According to LC-ωPBE-D3(BJ)/SMD//B3LYP-D4, the reaction in water in which HO2⁻ retains its O–O bond while cleaving the Ga–N bond of a Ga(OH)2(H2O)-NHGa(OH)2(H2O) cluster used to model GaN (3 further explicit waters, etchant at 1 mol/L, a path on which the metal first binds the new group) (remark: this method missed its lab check; the metal has fewer neighbors than in many solids, so may react far more easily than its film; the metal may hold too few waters; ωB97M-V's barriers on metals are below measured ones; forms with a further bridge, which can be much lower, were left out) has a Gibbs free energy of activation ΔG‡ at 25 °C for the greatest climb from the reactants or any previously reached minimum of 80.4 kJ mol⁻¹ and a log10 k (Eyring, per bond, k in s⁻¹, 25 °C, 1 M etchant) of -1.3.
According to r²SCAN-D4/SMD//B3LYP-D4, Ge-Si bond breaking by HF2⁻(aq) in SiGe modeled as a Ge(SiH3)2(OH)-SiH3 cluster (3 further explicit waters, etchant at 1 mol/L, direct path with no adduct) (remark: this method missed its lab check; a structure keeps a stray imaginary mode; ωB97M-V's barriers for Ge and SiGe are far above those from measured etch rates) has a Gibbs free energy of activation ΔG‡ at 25 °C for the greatest climb from the reactants or any previously reached minimum of 143.0 kJ mol⁻¹ and a log10 k (Eyring, per bond, k in s⁻¹, 25 °C, 1 M etchant) of -12.3.